Calculated properties

Mg2ScZn [P4mm, tetragonal], (110)-oriented surface, slab thickness = 8.9 Å by HSE06 (remark: doubtful: it includes the strain energy of another functional's geometry) -> surface formation energy 0.96 J/m^2
GaAl5As3Sb3 [Pm, monoclinic], neutral antimony antisite on the gallium site, 48-atom simulation cell, with respect to the elemental phases by AM05 (remark: doubtful: it includes the strain energy of another functional's geometry) -> defect formation energy 1.76 eV
IrRh2Co4 [C2/m, monoclinic], (100)-oriented surface, slab thickness = 8.5 Å by PBEsol+DMFT -> long-time d-shell moment in the paramagnet (maximum over sites) 1.268 Bohr magnetons, largest instantaneous d-shell magnetic moment 1.786 Bohr magnetons, quasiparticle mass renormalisation 2.436
BaMg2AgGa [I4mm, tetragonal], lanthanum-for-barium substitution, 1-in-5 replacement by r2SCAN -> unit-cell edge length a 4.685 Å, unit-cell edge length c 11.69 Å, ⟨d⟩ from the doped site to its 16 NNs 3.625 Å, relative change in mean atomic volume -2.248 %